Simulation summary

Compound & Symmetry & Case & Method & Remark & Electron work function [eV] \\
\hline
NiAs-type NbS & P63/mmc & (11-20) surface, 8.1 Å film & GGA-PBEsol & - & 3.95 \\
Nb5S2 & I4/mmm & (1 1 0) face, 7.1 Å film & r²SCAN & - & 4.05 \\
WLuBa2O6 & Fm-3m & (1 1 0) face, 5.9 Å film & N12 & - & 3.22 \\
CuClI & P-1 & (100) surface, 16.2 Å film & HISS & - & 6.84 \\
AuPtScMg & F-43m & (1 1 0) face, 11.5 Å film & MS0 & - & 3.97 \\
AgPdSc2 & Fm-3m & (1 1 0) face, 4.7 Å film & vdW-DF3-opt2 & - & 3.70 \\
Ni4Pd3Pt & I4/mmm & (1 0 0) face, 9.4 Å film & r²SCAN & - & 4.90 \\
Y3Te2S2 & C2/m & (001) surface, 7.2 Å film & r2SCAN+rVV10 & - & 4.11 \\
PdIrHf2 & - & thin (001)-oriented layer, about 9 Å thick (on the ordered crystal's own axes) & BEEF-vdW & - & 4.28 \\
MnNi3 & I4/mmm & (100) surface, 7.0 Å film & BEEF-vdW & not the ground state & 4.77 \\
MgTaRh2 & P4/mmm & (110) surface, 6.4 Å film & PBEsol+SOC & - & 4.52 \\
Cu2Ru3TaTi4 & R3m & (11-20) face, 8.7 Å film & HSE & - & 4.40 \\
ordered Hf0.75Ti0.25Se2 & - & neutral selenium monovacancy (site 4 of 4) in a sheet, 36-atom cell & GGA-PBEsol & - & 4.97 \\
MoWGe2Si2 & Amm2 & (0 1 0) face, 4.6 Å film & HISS & - & 4.56 \\
W4Ti & I4/m & (1 1 0) face, 10.0 Å film & mBEEF & - & 4.09 \\
Zn8Pt2Mn & Immm & (0 1 0) face, 10.5 Å film & SOGGA & not the ground state & 4.39 \\
Pt2ScSi2 & P4/nmm & (1 0 0) face, 11.6 Å film & r2SCAN+SOC & - & 4.46 \\
Cu7Rh3 & C2/m & (1 1 0) face, 7.0 Å film & HISS & - & 4.65 \\
Fe3Ni & R-3m & (0001) surface, 6.5 Å film & r2SCAN+rVV10 & - & 3.93 \\
Mn2La2CGe2 & C2/m & (0 1 0) face, 8.2 Å film & HISS & doubtful & 3.62 \\
NiRu5 & R32 & (10-10) face, 6.6 Å film & HSE & - & 4.48 \\
AlCo2W & P4/mmm & (1 1 0) face, 7.6 Å film & HSE & - & 4.77 \\
FeCo3Ge & Cmcm & (001) surface, 5.9 Å film & r2SCAN+rVV10 & - & 4.80 \\
Ni3Pt2Co2 & R3m & (11-20) face, 6.5 Å film & r²SCAN & - & 4.70 \\